DFT results

Task: estimate the LAK on r2SCAN geometries result for an In atom (bonded to 5 O; to 6 O without the defect; 3.93 Å from the defect) at an O vacancy holding one H (charge -1; as H on metal; the missing O was bonded to 2 Ga and 1 Zn; nearest metals Zn at 1.6 Å, Ga at 1.8 Å, Ga at 1.9 Å, Zn at 3.2 Å and In at 3.3 Å) in amorphous InGaZnO₄ (remark: such values missed their lab check, which had only other elements; a learned potential made the glass; it may ionize in a larger cell; metals trap two of the electrons, and in HSE06 such forms are almost never as stable as charge +1).
Answer: quadrupole coupling C_Q of ¹¹⁵In 224 MHz